Simulation summary

According to PBEsol on HSE06 geometries, the complex formed by a substitutional C impurity at the O site and an O vacancy defect in m-ZrO2 (charge +1, spin 1/2, on the O site with 4 Zr at a mean 2.21 Å and the O site with 3 Zr at a mean 2.09 Å, about C1 symmetry, nucleus: O with 4 Zr at 2.14 to 2.34 Å, 2.67 Å from the atom with the most spin) (remark: this charge is never the stable one) has an isotropic hyperfine parameter a for ¹⁷O of -22.7 MHz, an anisotropic ¹⁷O hyperfine coupling constant b (A∥ = a + 2b) of -11.3 MHz, a CQ(¹⁷O) of -1.02 MHz and a Voronoi spin population of the atom of 0.075 electrons. At the r²SCAN level, FeB-type YNi (No. 62) (r2SCAN-optimized geometry with lattice parameters b < c < a) shows an average Fermi velocity of 3.95 ×10⁵ m/s.